Computed values

* Sr2NbMoO6 (C2/m): HSE06 computed band gap 1.44 eV
* Rh3PtB (C2/m): HSE06 computed band gap 0.00 eV
* CoCrV4O12 (P1): HSE06 computed band gap 1.57 eV
* NaRu(PO4)2 (R-3): HSE06 computed band gap 2.05 eV
* GeNb2O6 (R3): HSE06 computed band gap 3.04 eV
* BaRh2(P2O7)2 (P-1): GW (G0W0@r2SCAN) computed band gap 4.27 eV
* Cs3CeU2S6 (C2/m): HSE06 computed band gap 0.88 eV
* leningradite PbCu3V2O8Cl2: HSE06 computed band gap 2.76 eV
* CsTiBr3 (C2/m): HSE06 computed band gap 2.37 eV
* Ca8Bi4H2O (I4/mmm): HSE06 computed band gap 1.25 eV
* Cs4ZnBi2 (C222_1): r2SCAN+rVV10 computed band gap 0.79 eV
* NaCaMnO4 (Cmcm): HSE06 computed band gap 3.58 eV
* Na3Bi2PuS6 (C2/m): HSE06 computed band gap 2.69 eV
* K3Rh2IrSe6 (C2/m): HSE06 computed band gap 1.75 eV
* Er5C2Br9 (P21/c): HSE06 (remark: 4f levels left out) computed band gap 1.45 eV
* Ce2PuBr8 (C2/m): HSE06 computed band gap 0.24 eV
* boron subphosphide (B6P) (R-3m): HSE06 computed band gap 3.22 eV; vs experiment: band gap 3.4 eV (rhombohedral, 298 K, indirect)
* Ce2GeNbN5 (Cmc2_1): HSE06 computed band gap 0.00 eV
* Ni5Pt6Ge (Immm): r²SCAN computed band gap 0.00 eV
* SrCeS2F (P4/nmm): HSE06 computed band gap 1.12 eV
* CsGd2Ag3Te5 (Cmcm): HSE06 computed band gap 1.61 eV
* germanium(II) oxide (GeO) (Pbcm): HSE06 computed band gap 3.09 eV
* Ho3SbO3 (C2/m): HSE06 (remark: 4f levels left out) computed band gap 0.88 eV
* CeNdGeCl2 (P3m1): HSE06 (remark: 4f levels left out) computed band gap 0.57 eV